With r2SCAN+rVV10//rev-vdW-DF2, we obtain for Rh(Me-amd)(CO)2 adsorbed on Al/Rh-terminated RhAl(110) (Me-amd: N,N'-dimethylacetamidinate) (remark: the same calculation in rev-vdW-DF2 missed its lab check on binding energies) an adsorption Gibbs free energy ΔG_ads(T, p) at T = 200 °C and p = 10 Pa, harmonic approximation of -1.82 eV, an adsorption Gibbs free energy ΔG_ads(T, p) at T = 300 °C and p = 10 Pa, harmonic approximation of -1.50 eV and an adsorption Gibbs free energy ΔG_ads(T, p) at T = 400 °C and p = 10 Pa, harmonic approximation of -1.17 eV. Calculations on CH3CH2I adsorbed on Cu(111) with r2SCAN+rVV10//rev-vdW-DF2 (remark: the same calculation in rev-vdW-DF2 missed its lab check on binding energies) yield an adsorption Gibbs free energy ΔG_ads(T, p) at T = 200 °C and p = 10 Pa, harmonic approximation of 0.32 eV, an adsorption Gibbs free energy ΔG_ads(T, p) at T = 300 °C and p = 10 Pa, harmonic approximation of 0.56 eV and an adsorption Gibbs free energy ΔG_ads(T, p) at T = 400 °C and p = 10 Pa, harmonic approximation of 0.79 eV. Calculations on CO adsorbed on Si-terminated NbSi2(10-12) with rev-vdW-DF2 (remark: this method missed its lab check on binding energies) yield an adsorption Gibbs free energy ΔG_ads(T, p) at T = 200 °C and p = 10 Pa, harmonic approximation of -0.27 eV, an adsorption Gibbs free energy ΔG_ads(T, p) at T = 300 °C and p = 10 Pa, harmonic approximation of -0.05 eV and an adsorption Gibbs free energy ΔG_ads(T, p) at T = 400 °C and p = 10 Pa, harmonic approximation of 0.18 eV. Calculations on Al(CH3CH(CH2)CH3)2I adsorbed on Al-terminated θ-CuAl2(001) with optB88-vdW//rev-vdW-DF2 (remark: the same calculation in rev-vdW-DF2 missed its lab check on binding energies) yield an adsorption Gibbs free energy ΔG_ads(T, p) at T = 200 °C and p = 10 Pa, harmonic approximation of -0.40 eV, an adsorption Gibbs free energy ΔG_ads(T, p) at T = 300 °C and p = 10 Pa, harmonic approximation of -0.11 eV and an adsorption Gibbs free energy ΔG_ads(T, p) at T = 400 °C and p = 10 Pa, harmonic approximation of 0.18 eV. With rev-vdW-DF2, we obtain for Al(CH3)2F on Al-terminated gamma-TiAl(110) (remark: this method missed its lab check on binding energies) an adsorption Gibbs free energy ΔG_ads(T, p) at T = 200 °C and p = 10 Pa, harmonic approximation of 0.00 eV, an adsorption Gibbs free energy ΔG_ads(T, p) at T = 300 °C and p = 10 Pa, harmonic approximation of 0.28 eV and an adsorption Gibbs free energy ΔG_ads(T, p) at T = 400 °C and p = 10 Pa, harmonic approximation of 0.56 eV. Calculations on WI3 adsorbed on the W (110) facet with RPBE//rev-vdW-DF2 (remark: the same calculation in rev-vdW-DF2 missed its lab check on binding energies; a bond is so stretched that an adsorbate may be little more than its pieces; some starts fell apart, so it may be short-lived) yield an adsorption Gibbs free energy ΔG_ads(T, p) at T = 200 °C and p = 10 Pa, harmonic approximation of -4.06 eV, an adsorption Gibbs free energy ΔG_ads(T, p) at T = 300 °C and p = 10 Pa, harmonic approximation of -3.76 eV and an adsorption Gibbs free energy ΔG_ads(T, p) at T = 400 °C and p = 10 Pa, harmonic approximation of -3.46 eV. With r2SCAN+rVV10//rev-vdW-DF2, we obtain for HfBr3 on the mixed hafnium/nitrogen-terminated HfN (100) surface (remark: the same calculation in rev-vdW-DF2 missed its lab check on binding energies) an adsorption Gibbs free energy ΔG_ads(T, p) at T = 200 °C and p = 10 Pa, harmonic approximation of -3.30 eV, an adsorption Gibbs free energy ΔG_ads(T, p) at T = 300 °C and p = 10 Pa, harmonic approximation of -3.01 eV and an adsorption Gibbs free energy ΔG_ads(T, p) at T = 400 °C and p = 10 Pa, harmonic approximation of -2.72 eV. With RPBE//rev-vdW-DF2, we obtain for NO on the mixed aluminum/cobalt-terminated CoAl (110) surface (remark: the same calculation in rev-vdW-DF2 missed its lab check on binding energies) an adsorption Gibbs free energy ΔG_ads(T, p) at T = 200 °C and p = 10 Pa, harmonic approximation of -0.85 eV, an adsorption Gibbs free energy ΔG_ads(T, p) at T = 300 °C and p = 10 Pa, harmonic approximation of -0.60 eV and an adsorption Gibbs free energy ΔG_ads(T, p) at T = 400 °C and p = 10 Pa, harmonic approximation of -0.36 eV. With r2SCAN+rVV10//rev-vdW-DF2, we obtain for SiH2Cl2 on the mixed nickel/silicon-terminated NiSi (111) surface (remark: the same calculation in rev-vdW-DF2 missed its lab check on binding energies) an adsorption Gibbs free energy ΔG_ads(T, p) at T = 200 °C and p = 10 Pa, harmonic approximation of 0.74 eV, an adsorption Gibbs free energy ΔG_ads(T, p) at T = 300 °C and p = 10 Pa, harmonic approximation of 0.96 eV and an adsorption Gibbs free energy ΔG_ads(T, p) at T = 400 °C and p = 10 Pa, harmonic approximation of 1.19 eV. Calculations on HN(CH3)2 adsorbed on Si-terminated HfSi(210) (axes b < c < a) with rev-vdW-DF2 (remark: this method missed its lab check on binding energies) yield an adsorption Gibbs free energy ΔG_ads(T, p) at T = 200 °C and p = 10 Pa, harmonic approximation of -0.25 eV, an adsorption Gibbs free energy ΔG_ads(T, p) at T = 300 °C and p = 10 Pa, harmonic approximation of 0.00 eV and an adsorption Gibbs free energy ΔG_ads(T, p) at T = 400 °C and p = 10 Pa, harmonic approximation of 0.25 eV. With optB88-vdW//rev-vdW-DF2, we obtain for SiCl3F adsorbed on Si-terminated MnP-type RhSi(011) (axes b < a < c) (remark: the same calculation in rev-vdW-DF2 missed its lab check on binding energies) an adsorption Gibbs free energy ΔG_ads(T, p) at T = 200 °C and p = 10 Pa, harmonic approximation of 0.67 eV, an adsorption Gibbs free energy ΔG_ads(T, p) at T = 300 °C and p = 10 Pa, harmonic approximation of 0.91 eV and an adsorption Gibbs free energy ΔG_ads(T, p) at T = 400 °C and p = 10 Pa, harmonic approximation of 1.14 eV. Calculations on SiF3CH3 adsorbed on Si-terminated tetragonal WSi2(112) with rev-vdW-DF2 (remark: this method missed its lab check on binding energies) yield an adsorption Gibbs free energy ΔG_ads(T, p) at T = 200 °C and p = 10 Pa, harmonic approximation of 0.84 eV, an adsorption Gibbs free energy ΔG_ads(T, p) at T = 300 °C and p = 10 Pa, harmonic approximation of 1.06 eV and an adsorption Gibbs free energy ΔG_ads(T, p) at T = 400 °C and p = 10 Pa, harmonic approximation of 1.28 eV. With RPBE//rev-vdW-DF2, we obtain for CH2CCH2 adsorbed on the Mo (111) facet (remark: the same calculation in rev-vdW-DF2 missed its lab check on binding energies) an adsorption Gibbs free energy ΔG_ads(T, p) at T = 200 °C and p = 10 Pa, harmonic approximation of -0.43 eV, an adsorption Gibbs free energy ΔG_ads(T, p) at T = 300 °C and p = 10 Pa, harmonic approximation of -0.17 eV and an adsorption Gibbs free energy ΔG_ads(T, p) at T = 400 °C and p = 10 Pa, harmonic approximation of 0.10 eV. With rev-vdW-DF2, we obtain for Si2H6 on the Si-terminated (10-12) surface of TaSi2 (remark: this method missed its lab check on binding energies; an adsorbate has partly split) an adsorption Gibbs free energy ΔG_ads(T, p) at T = 200 °C and p = 10 Pa, harmonic approximation of -0.10 eV, an adsorption Gibbs free energy ΔG_ads(T, p) at T = 300 °C and p = 10 Pa, harmonic approximation of 0.17 eV and an adsorption Gibbs free energy ΔG_ads(T, p) at T = 400 °C and p = 10 Pa, harmonic approximation of 0.44 eV. With r2SCAN+rVV10//rev-vdW-DF2, we obtain for C2H6 on the Si-terminated (111) surface of CoSi2 (remark: the same calculation in rev-vdW-DF2 missed its lab check on binding energies) an adsorption Gibbs free energy ΔG_ads(T, p) at T = 200 °C and p = 10 Pa, harmonic approximation of 0.73 eV, an adsorption Gibbs free energy ΔG_ads(T, p) at T = 300 °C and p = 10 Pa, harmonic approximation of 0.92 eV and an adsorption Gibbs free energy ΔG_ads(T, p) at T = 400 °C and p = 10 Pa, harmonic approximation of 1.10 eV. With optB88-vdW//rev-vdW-DF2, we obtain for HI adsorbed on the N termination of epsilon-TaN(10-11) (remark: the same calculation in rev-vdW-DF2 missed its lab check on binding energies; some starts fell apart, so it may be short-lived) an adsorption Gibbs free energy ΔG_ads(T, p) at T = 200 °C and p = 10 Pa, harmonic approximation of -0.06 eV, an adsorption Gibbs free energy ΔG_ads(T, p) at T = 300 °C and p = 10 Pa, harmonic approximation of 0.16 eV and an adsorption Gibbs free energy ΔG_ads(T, p) at T = 400 °C and p = 10 Pa, harmonic approximation of 0.39 eV.